First-principles data

- hexagonal K5Au3Hf4O12 (#189): r2SCAN net spin moment 0.00 μB/atom
- NH4Mo7S14·3NH3 (P3): r²SCAN+rVV10 net spin moment 0.00 μB/atom
- beta-CdC2O4: r²SCAN+rVV10 net spin moment 0.00 μB/atom
- rhombohedral Ba3La4O9 (#146): HSE06 net spin moment 0.00 μB/atom